HfTiOS in #164 by GGA-PBEsol -> density of states within about 0.2 eV of the Fermi energy 0.579 states/eV per atom, VRH shear modulus G 80.89 GPa, Young's modulus (Voigt–Reuss–Hill average) 211.2 GPa, C11 263.6 GPa, C12 128.5 GPa, C13 140.7 GPa
NOClF4 in #108, pressurized to 3 GPa by vdW-DF-cx -> calculated band gap Eg 1.84 eV
dialuminum tritelluride in #9 by DFT-LDA -> volume 30.6 Å³/atom
LiAgB2Se4 in #82, lattice parameters set to LiAgB2S4 values by HSE -> avg. NN distance rNN 2.095 angstrom, ⟨dNN⟩ (Se site, 2-fold coordination) 1.990 angstrom
HgSiTe in P3m1 by rVV10 -> calculated band gap Eg 0.00 eV
Sc4GeSe2S in P2/m by DFT-LDA -> density of states within about 0.2 eV of the Fermi energy 0.389 states/eV per atom
CdGaSbSe in #160, lattice parameters set to CdGaAsSe values by HSE -> calculated minimum direct band gap 1.212 eV
Ba2IrH5 in #107 by r²SCAN -> volume 16.4 Å³/atom